Formula & Case & Functional & Remark & Result \\
\hline
TaCl5 adsorbed on α-cristobalite SiO2(101) with 4.9 single silanols per nm² & coverage 0.61 per nm², intact & rev-vdW-DF2//r2SCAN+rVV10 & the same calculation in r2SCAN+rVV10 missed its lab check & E$_{ads}$ (negative for stable adsorption) -0.94 eV \\
the gas-phase dissociation CrOCl3 → CrCl3 + O & - & CCSD(T)//ωB97X-D3(BJ) & not checked against measurements; some of this molecule's thresholds have a large triples correction & BDE at 0 K 4.43 eV \\
B3-type AlN with Cr at 4.17% cation-site occupancy & zero external stress, random alloy modelled by one Al$_{46}$Cr$_2$N$_{48}$ SQS & LDA & not checked against measurements & energy relative to the wurtzite phase 38.7 meV per formula unit \\
the gas-phase dissociation In(NCO)3⁻ → In(NCO)2 + NCO⁻ & - & ωB97M-V//ωB97X-D3(BJ) & not checked against measurements & dissociation energy at 0 K 2.83 eV \\
PH$_3$ on Si(100)-(2×1) with each dimer atom capped by a single H & non-dissociative adsorption, θ = 0.85 nm⁻² & rev-vdW-DF2//r2SCAN+rVV10 & not checked against measurements & E$_{ads}$ (negative for stable adsorption) -0.21 eV \\
the aqueous oxidation of the Si-Si bond of SiH2(OH)-SiH3 (a cluster model of silicon) by peracetic acid & 3 further explicit waters, etchant at 1 mol/L, multistep oxidation & LC-ωPBE-D3(BJ)/SMD//B3LYP-D4 & this method missed its lab check & ΔG‡ at 25 °C (maximum rise in G from the reactants or any prior minimum) 101.8 kJ/mol; decadic logarithm of the Eyring–Polanyi rate per bond in s⁻¹ at 25 °C with etchant at 1 mol dm⁻³ -5.0 \\
gas-phase dissociative ionization e⁻ + TaCl4(NEtMe) → TaCl4⁺ + NEtMe + 2 e⁻ & - & r2SCAN-D4//ωB97X-D3(BJ) & not checked against measurements & 0 K thermochemical threshold energy 10.17 eV \\
CO/porous graphene (one molecule, free-standing sheet, fused two-ring C10 unit removed, 8 rim atoms with one H each) & at the saddle point for passage through the sheet & r2SCAN+rVV10 & within the noise & 4th highest harmonic frequency from the guest-only partial Hessian 91 cm-1; 5th highest harmonic frequency from the guest-only partial Hessian 30 cm-1; imaginary frequency along the path in the rigid-sheet approximation 55 cm-1 \\